Calculated properties

MgF2(110) facet, reaction Mg* + 2 F* + 2 SiI4(g) → Mg vacancy + MgI2(g) + 2 SiFI3(g) at a top Mg atom (originally bonded to 5 F), in-plane supercell area: 1.58 nm2 / HSE06-D3(BJ)//r2SCAN+rVV10 (remark: r2SCAN+rVV10 missed its lab check on which materials etch) / ΔE_rxn per atom removed (overall reaction) 4.44 eV
the gas-phase protolysis TaBr2Cl3 + HCl → TaBrCl4 + HBr / r2SCAN-D4//ωB97X-D3(BJ) (remark: the same calculation in ωB97M-V missed its lab check on activation energies) / ΔH‡(298 K) relative to separated reactants on the singlet surface 1.3 kJ mol⁻¹
SiHCl2 adsorbed on Si-terminated PtSi(011) (axes b < a < c) precovered with 3.8 CH3 per nm², periodic surface cell of 1.58 square nanometres / r2SCAN+rVV10//rev-vdW-DF2 (remark: the same calculation in rev-vdW-DF2 missed its lab check on clean surfaces) / formation energy referenced to gas-phase HCl, SiH4 and H2 -2.87 eV / coverage-induced change in adsorption energy from the clean surface (positive if weaker) -0.02 eV
freestanding ZrO2 membrane with (001) faces and 6 cation layers, derived from the polar oIII polymorph (Pca2_1), polar axis c, 1×2 cell, 2 OH⁻ on the positive face and 2 H⁺ on the negative face, doped with 1 Hf for Zr per 53 Å² cell, dopants in the middle layers / r2SCAN on r2SCAN+rVV10 geometries (remark: not checked against measurements; sensitive to the arrangement of H; its sign can depend on which middle layer the dopants took) / Δ[E_vac(+P face) − E_vac(−P face)] on doping 0.02 eV
amorphous oxide with a metal composition of In:Ga:Zn = 1:4:1, O atom (bonded to 3 Ga; 3.65 Å from the defect) at an O vacancy holding two H (charge +2; as one H on metal and a hydroxyl; the missing O was bonded to 1 In, 1 Ga and 1 Zn; nearest metals Ga at 2.1 Å, Zn at 2.2 Å, In at 2.7 Å, Ga at 2.8 Å and Zn at 3.1 Å) / HSE06 on r2SCAN geometries (remark: such values missed their lab check; a learned potential made the glass) / ¹⁷O quadrupole coupling C_Q (eQV_zz/h) 4.77 MHz
amorphous In-Ga oxide (In:Ga = 1:5), O atom (bonded to 1 In and 2 Ga; 3.46 Å from the defect) at an O vacancy (charge 0; the missing O was bonded to 3 Ga; nearest metals Ga at 1.4 Å, Ga at 1.7 Å, Ga at 2.1 Å, Ga at 3.1 Å and Ga at 3.6 Å) / LAK on r2SCAN geometries (remark: such values missed their lab check; a learned potential made the glass) / ¹⁷O quadrupole coupling C_Q (eQV_zz/h) 4.74 MHz
pristine (100) facet of Cu, ordered monolayer of the phosphonic acid C12H24F3O3P (R-PO(OH)2 → RPO3H* + ½ H2, R = 12,12,12-trifluorododecyl), coverage 3.94 molecules nm⁻², 1 per surface cell / optB88-vdW on rev-vdW-DF2 geometries (remark: not checked against measurements; noisy by about 0.05 eV) / work function Φ of the uncoated substrate 4.84 eV
C2H4(ads) → CH2CH(ads) + H(ads) on Ti5Si3(0001) with mixed Si/Ti termination / harmonic transition-state theory on r2SCAN+rVV10//rev-vdW-DF2 (remark: the same calculation in rev-vdW-DF2 missed its lab check on barriers; run without spin, with rev-vdW-DF2's change with spin added; the program warned about an electronic state) / decadic logarithm of the forward rate coefficient in s⁻¹ at 200 °C 6.0 / decadic logarithm of the forward rate coefficient in s⁻¹ at 300 °C 7.3 / decadic logarithm of the forward rate coefficient in s⁻¹ at 400 °C 8.1 / log10 of the site-normalized backward rate constant in s⁻¹ at unit coverages, 300 °C -3.6 / log10 of the reactive uptake coefficient per gas-surface collision at T = 300 °C 0.0
2H-WSe2, complex formed by a H interstitial defect and Mo substituting for W (H_i–Mo_W), 2H polytype, at the measured lattice, charge +1, Cs symmetry, local vibrational mode: the highest of 3 found about its light atoms / DFT-PBEsol / harmonic vibrational wavenumber 1357 cm-1
anatase TiO2(001) hydroxylated to 4.7 terminal OH groups/nm², Cl atom (bonded to Si, and to Ti of the surface; one of 2 alike) of intact adsorbed SiCl4, at a coverage of 0.78/nm² / r2SCAN on r2SCAN+rVV10 geometries (remark: the real surface's full reconstruction is left out) / atoms-in-molecules (AIM) charge on Cl in the ground state -0.69 e / QTAIM charge of Cl in the presence of the core hole, including the hole's charge 0.01 e / extra electrons in the adsorbate's Bader volumes with the core hole relative to the ground state (overestimate of charge transfer) 0.21
amorphous TiSi2O6 network, one Xe atom, at one cell's bottleneck, in a ring of 2 Ti, 5 Si and 7 O atoms, centred 1.53 Å from the nearest atom of the undisturbed glass, closest contact Xe to Ti 2.74 Å / rev-vdW-DF2 on r2SCAN+rVV10 geometries (remark: not checked against measurements; a learned potential made the glass; bonds of the glass change) / E_a for permeation (highest transition state on the easiest route through the glass vs. the free gas) 2.57 eV / bottleneck energy of the easiest diffusion path through the glass, relative to the most stable site 2.85 eV
gas-phase formation of Ti(OOH)Cl3 and CH4 from Ti(CH3)Cl3 and H2O2 by protonolysis / transition-state theory with Eckart tunneling on CCSD(T)//ωB97X-D3(BJ) (remark: the same calculation in ωB97M-V missed its lab check on rates; its basis overbinds saddles with such heavy atoms, so the barrier is probably too low) / log10(k_∞/cm³ molecule⁻¹ s⁻¹) at 100 °C -18.9 / log10(k_∞/cm³ molecule⁻¹ s⁻¹) at 200 °C -18.1 / log10(k_∞/cm³ molecule⁻¹ s⁻¹) at 300 °C -17.6 / log10(k_∞/cm³ molecule⁻¹ s⁻¹) at 400 °C -17.2